Task: estimate the MACE-MPA-0 (machine-learned potential) result for a phosphorus-for-tellurium substitution (P_Te) (site 3 of 4) in trigonal GeBi4Te7 in P-3m1 (sublattice concentration 1/21) (remark: doubtful: it includes the strain energy of another functional's geometry).
Answer: energy of substitution 1.23 eV

Q: What does r²SCAN give for a potassium-for-strontium substitution (K_Sr) in orthorhombic SrO2 in Cmcm (sublattice concentration 1/12)?
A: The energy of substitution is 4.04 eV.

Q: What does vdW-DF-cx give for Pb substituting for Sb (site 2 of 3) in La2Pd3AuSb4 in C222 (1 in 12) (remark: doubtful: it includes the strain energy of another functional's geometry)?
A: The energy of substitution is 0.50 eV.

Q: What does r²SCAN+SOC give for Ta substituting for Hf in HfNb2Mo in F-43m (1 in 8) (remark: doubtful: it includes the strain energy of another functional's geometry)?
A: The energy of substitution is -0.44 eV.

Task: estimate the r²SCAN+rVV10 result for a platinum-for-gold substitution (Pt_Au) in L12-ordered Au3Cu (sublattice concentration 1/24).
Answer: energy of substitution -0.25 eV

Task: estimate the r²SCAN result for a cobalt-for-copper substitution (Co_Cu) (site 1 of 4) in trigonal Mg3ZrCu8 in P3m1 (sublattice concentration 1/24).
Answer: energy of substitution 0.66 eV

Task: estimate the HSE06 result for substitutional vanadium in fcc Pd (sublattice concentration 1/27).
Answer: energy of substitution -2.30 eV

Task: estimate the MACE-MPA-0 (machine-learned potential) result for a phosphorus-for-sulfur substitution (P_S) (site 3 of 5) in a sheet of Hf2Zr2S5Te3 (sublattice concentration 1/15).
Answer: energy of substitution 1.76 eV

Task: estimate the MACE-MPA-0 (machine-learned potential) result for a copper-for-nickel substitution (Cu_Ni) in hexagonal FeNiAs in P-62m (sublattice concentration 1/9) (remark: not the ground state).
Answer: energy of substitution 0.78 eV

Q: What does LDA give for a selenium-for-phosphorus substitution (Se_P) in tetragonal Cd2GeSiP4 in I-4 (sublattice concentration 1/20) (remark: doubtful: it includes the strain energy of another functional's geometry)?
A: The energy of substitution is 0.47 eV.

Q: What does r²SCAN+SOC give for a bismuth-for-tellurium substitution (Bi_Te) (4-fold site) in monoclinic Sc4GeTe4 in C2/m (sublattice concentration 1/24) (remark: doubtful: it includes the strain energy of another functional's geometry)?
A: The energy of substitution is 2.02 eV.

Q: What does r²SCAN+SOC give for a germanium-for-phosphorus substitution (Ge_P) in trigonal In4N2PAs in P3m1 (sublattice concentration 1/4) (remark: doubtful: it includes the strain energy of another functional's geometry)?
A: The energy of substitution is 1.48 eV.

Task: estimate the r²SCAN result for Ti substituting for Zr in Zr2PdNi3In2 in P-4m2 (1 in 8).
Answer: energy of substitution 0.40 eV

Q: What does r²SCAN+SOC give for an indium-for-zinc substitution (In_Zn) (6-fold site) in rhombohedral Ca3PtZn8 in R-3m (sublattice concentration 1/32) (remark: doubtful: it includes the strain energy of another functional's geometry)?
A: The energy of substitution is 0.19 eV.

Task: estimate the HSE06 result for a gallium-for-indium substitution (Ga_In) (site 2 of 3) in tetragonal In3P2As in P-4m2 (sublattice concentration 1/24) (remark: doubtful: it includes the strain energy of another functional's geometry).
Answer: energy of substitution -0.15 eV

Task: estimate the HSE06 result for As substituting for Sb in Ni2Sn2Sb in P-1 (1 in 6).
Answer: energy of substitution 0.02 eV

Task: estimate the WC result for a selenium-for-phosphorus substitution (Se_P) in monoclinic B2PAs in Cm (+1.2% equibiaxial strain in (10-10) ∥ cubic {211}, replacing 1 in every 9) (remark: doubtful: it includes the strain energy of another functional's geometry).
Answer: energy of substitution 2.09 eV

Task: estimate the PET-OMAD-S (machine-learned potential) result for a cadmium-for-mercury substitution (Cd_Hg) in monoclinic Cu2HgGeSe2Te2 in C2 (sublattice concentration 1/4).
Answer: energy of substitution -0.53 eV

Q: What does HSE06 give for a bismuth-for-silicon substitution (Bi_Si) (4-fold site) in orthorhombic Y2Ni4AlSi3 in C222 (sublattice concentration 1/9)?
A: The energy of substitution is 1.55 eV.

Q: What does r²SCAN give for a magnesium-for-vanadium substitution (Mg_V) in A15 V3Ir in Pm-3n (sublattice concentration 1/24)?
A: The energy of substitution is 1.55 eV.

Q: What does LDA give for a zinc-for-tin substitution (Zn_Sn) in orthorhombic Ca5Sn2Sb in Fmmm (sublattice concentration 1/8) (remark: doubtful: it includes the strain energy of another functional's geometry)?
A: The energy of substitution is 1.55 eV.

Task: estimate the HSE06 result for a rhenium-for-germanium substitution (Re_Ge) (site 1 of 3) in triclinic CaGe2O5 in P-1 (sublattice concentration 1/8).
Answer: energy of substitution 1.12 eV

Q: What does MACE-MPA-0 (machine-learned potential) give for a scandium-for-tantalum substitution (Sc_Ta) in tetragonal TaW3 in P4/mmm (sublattice concentration 1/8)?
A: The energy of substitution is 1.27 eV.

Q: What does r²SCAN+SOC give for a cadmium-for-niobium substitution (Cd_Nb) (12-fold site) in tetragonal Nb5Te4 in I4/m (sublattice concentration 1/15)?
A: The energy of substitution is 2.31 eV.